r2SCAN+rVV10 gives polar orthorhombic (Pca21) HfO2 with La on 6.25% of the cation sites and W on 3.12% of the cation sites (stress-free, one quasi-random Hf29La2WO64 cell) a ρ of 10.214 g/cm3 and an effective polar phonon wavenumber of 292 1/cm.

r2SCAN+rVV10 predicts that monoclinic (P21/c) ZrO2 with Y on 6.25% of the cation sites and V on 6.25% of the cation sites (stress-free, one quasi-random Zr28Y2V2O64 cell) has a ρ of 5.677 g/cm3 and an effective polar phonon wavenumber of 334 1/cm.

r2SCAN+rVV10 gives Ca-doped wurtzite ZnS with Ca on 41.7% of cation sites (stress-free, one quasi-random Zn28Ca20S48 cell) a ρ of 3.142 g/cm3, an effective polar phonon frequency perpendicular to the c axis of 222 1/cm and an effective polar phonon frequency parallel to c of 199 1/cm.

rev-vdW-DF2 gives solid Zn4(C5H9O)4(Et)4 (C5H9O has SMILES [O-]CC1CCC1) (molecular crystal, space group I41/a, 2 formula units per primitive cell) a ρ of 1.531 g/cm3, a lattice constant a of 16.772 Å, a lattice constant c of 11.077 Å and a lowest non-acoustic phonon frequency at the Gamma point of 31 1/cm.